Au4Er (I4/m) by DFT-r2SCAN (remark: 4f levels left out) => calculated energy gap 0.00 eV